Calculated properties

Formula & Case & Method & Remark & Result \\
\hline
pristine (100) surface of TiN & bis(ethylcyclopentadienyl)ruthenium adsorbed on a full inhibitor layer of benzenethiol (bound by PhSH → C6H5S* + ½ H2; 2.8 per nm²), 1.78 nm² supercell & r2SCAN+rVV10 & not checked against measurements & adsorption energy for molecular (undissociated) adsorption, negative if favorable -0.81 eV \\
Mo(CO)2* → Mo(CO)* + CO* on Mo(110) precovered with 10.7 N atoms/nm² & surface cell area 1.12 nm² & RPBE//rev-vdW-DF2 & the surface itself rearranges; the layer has a lower arrangement that the search missed; the barrier may be too high, as the path starts above the reactants' lowest state; the layer rearranges into a higher form than its reference, and a lower one may exist & Ea from the adsorbed reactant 1.70 eV; reverse Ea relative to isolated adsorbed products 2.20 eV \\
anatase TiO2 with 3 Ti replaced by Te in a supercell of 8 formula units & SG P1, 1 SQS cell, unstressed, ideal-anatase axes a ≤ b & GGA-PBEsol & the same calculation in PBEsol on the r2SCAN+rVV10 structure missed its lab check; the anatase cell is partly reconstructed & a-axis high-frequency permittivity ε∞ 5.98; high-frequency dielectric constant along b 5.86; high-frequency dielectric constant along c 6.24 \\
Ir(111), with a quarter layer of O in fcc hollows (2×2) & Ru atom (in C14H17Ru; bonded to 10 C) of the adsorbed product of the step Ru(EtCp)2 → C14H17Ru* + H* (Ru(EtCp)2 dissociates at a C-H bond of an ethyl's CH3), coverage 0.98 per nm² & r2SCAN+rVV10 & the product may have lower forms & d_min(Ru–C) 2.17 Å; longest Ru-C bond distance 2.22 Å; vertical distance above the highest heavy atom of the adsorbate-free surface 3.7 Å \\
the aqueous cleavage of the Si-Si bond of SiF-Si under the dimer of a nine-atom cage cut from Si(100) and capped with H (a cluster model of silicon) by HF2⁻ & 3 further explicit waters, etchant at 1 mol/L, associative path & B3LYP-D4/C-PCM & this method missed its lab check; rough, as its top isn't a saddle; B3LYP-D4 and ωB97M-V disagree, so the saddle may be misplaced & ΔG at 25 °C from the lower to the upper of the two points defining the ωB97M-V barrier 97.6 kJ mol⁻¹ \\
hydroxylated monoclinic HfO2 (-111) facet with 2.3 terminal OH and 2.3 μ-OH groups per nm² & surface Hf atom (bonded to 6 O, and to N of the adsorbate; 1.5 Å below the adsorbate-free surface's top heavy atom) beside intact adsorbed SiMe3(NMe2), 0.76 nm⁻² coverage & HSE06 ΔSCF on r2SCAN+rVV10 geometries & its lab check passed, but had no case like this; less sure for a transition metal in a compound & ΔBE(Hf 4f7/2) vs. the substrate peak 0.24 eV \\
hydroxylated alpha-phase Al2O3 (0001) with 15.3 × 10¹⁴ bridging OH groups per cm² & Ta atom (bonded to 5 Cl, and to O of the surface) of intact adsorbed TaCl5, 0.73 nm⁻² coverage & r2SCAN+rVV10 & a bond of the surface opens & d_min(Ta–Cl) 2.32 Å; longest Ta-Cl bond distance 2.39 Å; length of the Ta-O bond to the substrate 2.03 Å; vertical distance above the highest heavy atom of the adsorbate-free surface 2.8 Å \\
the gas-phase reaction GeH3(NiPr2) → GeH3(NHiPr) + propene & - & transition-state theory on PBE0-D3(BJ) & not checked against measurements & log10 of the high-pressure-limit rate constant in s⁻¹ at 200 °C -15.7; log10 of the high-pressure-limit rate constant in s⁻¹ at 300 °C -10.7; log10 of the high-pressure-limit rate constant in s⁻¹ at 400 °C -7.1 \\
Si(001)-2×1 with all other surface sites capped by Cl & band of the Si-Se stretch of SeH bonded to Si (mixed with the motion of the slab's own bonds; one mode per cell) at the reacting site after the step H2Se(g) → SeH* + H* (at the two atoms of one dimer (bare Si and bare Si)), cell area 2.4 nm² & GGA-PBEsol & not checked against measurements; the product may have lower forms; rough, from few k-points & total in-plane IR intensity per cell (both components added) 30 km/mol \\
the gas-phase dissociative ionization e⁻ + CrOCl4 → CrOCl3 + Cl⁺ + 2 e⁻ & - & PBE0-D3(BJ)//ωB97X-D3(BJ) & not checked against measurements & 0 K thermochemical limit for the reaction 13.67 eV \\
one Ag atom on free-standing graphene with a hexavacancy (one ring removed) & as adsorbed, periodic sheet model with 66 atoms & r2SCAN+rVV10 & - & φ on the metal-atom side 4.67 eV \\
bare Mo(110) versus AlN(0001), with NH2 on three in four of the top Al atoms and NH3 on the rest & initial uptake of MoO2Cl2 after the inhibitor ethanol (100 Pa; a layer with a one-molecule gap in each cell wherever it stays), precursor at 10 Pa & transition-state theory on r2SCAN+rVV10 (no better than guessing on published processes) & this method missed its lab check on sticking probabilities; first steps on ideal surfaces, not a film's selectivity; the limits are for a further step that takes 1 s or no time; this approach missed its lab check on selectivity; uptake on AlN is rough; uptake on Mo(110) is rough & lower bound on the base-10 logarithm of the uptake rate on Mo(110) relative to AlN at 250 °C 2.1; lower bound on the base-10 logarithm of the uptake rate on Mo(110) relative to AlN at 400 °C 2.9; lower bound on the base-10 logarithm of the uptake rate on Mo(110) relative to AlN at 550 °C 3.4; upper bound for the uptake rate on Mo(110) relative to that on AlN, as log10, at 250 °C 5.4; upper bound for the uptake rate on Mo(110) relative to that on AlN, as log10, at 400 °C 5.5; upper bound for the uptake rate on Mo(110) relative to that on AlN, as log10, at 550 °C 5.5 \\
fivefold site of GaF3(01-12) & reaction GaCl2* + F* → Ga vacancy + GaFCl2(g) at a top Ga atom (originally bonded to 5 F), 2.01 nm² surface cell & ωB97M-V//r2SCAN+rVV10 & not checked against measurements; a state may be metastable & E_des of the etch product 3.57 eV \\
wurtzite AlN co-doped with Li (12.5% of cation sites) and Hf (25% of cation sites) & stress-free, Al30Hf12Li6N48 SQS supercell, one configuration, monodomain & LDA & not checked against measurements & piezoelectric constant e33 3.66 C/m²; piezoelectric constant e31 -0.86 C/m²; piezoelectric constant e15 -0.20 C/m²; clamped-film piezoelectric coefficient e31,f -4.21 C/m² \\
amorphous In-Ga mixed oxide with a molar In-to-Ga ratio of 3:1 & O atom (bonded to 2 In and 1 Ga; to 3 In and 1 Ga without the defect; 2.84 Å from the defect) at interstitial H (charge +1; as a hydroxyl; nearest metals In at 2.7 Å, In at 2.8 Å, In at 2.8 Å, In at 3.0 Å and In at 3.0 Å) & r²SCAN & such values missed their lab check; a learned potential made the glass; includes a lasting rearrangement of the glass & electric quadrupole coupling constant C_Q of the O-17 nucleus 4.94 MHz; quadrupole asymmetry parameter η 0.30 \\
In,Ta-codoped polar orthorhombic ZrO2 (Pca2₁) with 3.12% In and 3.12% Ta on the cation sites & zero stress, single Zr30InTaO64 SQS, lowest-energy unconstrained switching path found, 32 f.u. reversed & r2SCAN+rVV10 & not checked against measurements & energy barrier for polarization reversal 38.1 meV per formula unit \\